{"compound": "bare Ge(100), with buckled dimers (p(2×2))", "system": "surface Ge atom (bonded to 3 Ge, and to Cl of the adsorbate; 0.5 Å below the adsorbate-free surface's top heavy atom) beside reacted SiHCl3 (split into Cl2HSi (on Ge) and Cl (on Ge)), coverage 0.78 per nm²", "method": "r2SCAN+rVV10", "remark": "other products may be lower", "shortest bond length Ge-Ge [Å]": 2.46, "longest bond length Ge-Ge [Å]": 2.51, "bond length Ge-Cl (to the adsorbate) [Å]": 2.20}